DFT results

Formula, Symmetry, System, Functional, Remark, Highest zone-center phonon [cm⁻¹], measured
tetragonal In5 Li1, "P4/mmm, No. 123", -, HSE06, doubtful: it relaxed to a cell whose proportions differ from the given one's by over 8%; without LO-TO splitting, 276, -
rhombohedral ordered GeS0.2Se0.6Te0.2, "R3m, No. 160", -, PBEsol, without LO-TO splitting, 234, -
orthorhombic C3 Ta2 Zr1, "Immm, No. 71", -, SevenNet-0 (machine-learned potential), without LO-TO splitting, 584, -
rhombohedral K1 Li2 Sb1, "R-3m, No. 166", -, PET-OMAD-S+D3(BJ) (machine-learned potential), without LO-TO splitting, 391, -
orthorhombic tin, "Cmcm, No. 63", -, r2SCAN, without LO-TO splitting, 204, "Sn (β-Sn, I41/amd): highest zone-centre phonon 126.6 cm⁻¹ (Γ5 mode, zero-pressure value of fit to pressure data, Raman spectroscopy)"
tetragonal Ge4 Ir1 Pt1, "P4/mmm, No. 123", -, HSE06, without LO-TO splitting, 228, -
hexagonal Au1 Ga1 Zn1, "P-62m, No. 189", -, PBEsol, without LO-TO splitting, 195, -
tetragonal Ga1 Pt2 Sb1 Zr2, "I-42d, No. 122", at 4 GPa, PBEsol, without LO-TO splitting, 246, -
tetragonal Cd1 O5 Sn4, "I-4m2, No. 119", on the lattice of CdZn4O5, MACE-MPA-0 (machine-learned potential), without LO-TO splitting, 728, -
tetragonal ordered Mg0.5Zn0.5Hf0.25Zr1.75, "I4mm, No. 107", +3% uniaxial strain along [001], PBEsol, without LO-TO splitting, 237, -
tetragonal ordered Sn2.5Ge0.5C2, "I-4, No. 82", -, PET-MAD-S 1.6 (machine-learned potential), without LO-TO splitting, 582, -
tetragonal Mo1 Nb2 Zr1, "P4/mmm, No. 123", -, HSE06, without LO-TO splitting, 233, -